Computed values

Q: What does r2SCAN+rVV10 give for tetragonal (P42/nmc) ZrO2 with Si on 6.25% of the cation sites (clamped to the polar phase's (001) plane at +1% biaxial strain, in its own lowest orientation, one quasi-random Zr30Si2O64 cell) (remark: the tetragonal cell is distorted, and is tetragonal only on average)?
A: The mean Born effective charge on Si atoms is 3.93 e, the mean Born effective charge on Zr atoms is 5.33 e and the mean Born effective charge on O atoms is -2.62 e.

Task: estimate the r2SCAN+rVV10 result for silicon-doped HfO₂, monoclinic P21/c polymorph, 6.25% cation-site doping (clamped to the polar phase's (111) plane at -2% biaxial strain, in its own lowest orientation, one quasi-random Hf30Si2O64 cell) (remark: the monoclinic phase is strongly distorted).
Answer: mean Born effective charge on Si atoms 4.12 e, mean Born effective charge on Hf atoms 5.15 e and mean Born effective charge on O atoms -2.54 e